Simulation summary

Q: What does r2SCAN on HSE06 geometries give for La<sub>Hf</sub>-Si<sub>Hf</sub> in monoclinic HfO<sub>2</sub> (charge 0, spin 1/2, about C1 symmetry, nucleus: O with 3 Hf at 2.05 to 2.12 Å, 2.68 Å from the atom with the most spin) (remark: a lower, rearranged state exists; in a test radical the isotropic part was over 25% off the all-electron value)?
A: The isotropic ¹⁷O hyperfine coupling a is -6.13 MHz and the axial ¹⁷O hyperfine coupling b (A∥ = a + 2b) is -4.18 MHz.